DFT results

| Crystal | System | Theory | Remark | Result |
|---|---|---|---|---|
| Ru(CO)4* → Ru(CO)3* + CO* on Ru(0001) with 3.9 CO/nm² preadsorbed | cell cross-section 1.02 nm^2 | harmonic transition-state theory on RPBE//rev-vdW-DF2 | a ligand is bound by another atom than usual; an adsorbed state may be short-lived; the barrier may be far too high, as the top wasn't joined to the reactant; no saddle, as the path falls straight to the products; may be too fast, as any rise to the separated fragments isn't counted | log10 of the forward rate constant in s⁻¹ at 200 °C 13.0; log10 of the forward rate constant in s⁻¹ at 300 °C 13.1; log10 of the forward rate constant in s⁻¹ at 400 °C 13.1 |
| the reaction Ir(acac)(CO)2* → Ir(CH3C(O)CC(CH3)O)(CO)2* + H* on Ir(111) precovered with 3.7 NH per nm² | 1.61 nm² cell, acac: acetylacetonate | harmonic transition-state theory on RPBE//rev-vdW-DF2 | the layer has a lower arrangement that the search missed; the barrier may be far too high, as the path may not begin at the reactant's lowest pose; the search may have missed a lower arrangement of the layer; may be too fast, as any rise to the separated fragments isn't counted | log10 of the forward rate constant in s⁻¹ at 200 °C -2.6; log10 of the forward rate constant in s⁻¹ at 300 °C 0.1; log10 of the forward rate constant in s⁻¹ at 400 °C 1.9; base-10 logarithm of the reaction probability per incident gas molecule at 300 °C, if not blocked by the layer -15.7 |